We ran r2SCAN on the (001) surface of MgHgZn2S4 (I-42m) (ending in half a plane of Zn over 2 S, from the bulk band edges) and found that its ionization potential is 6.05 eV.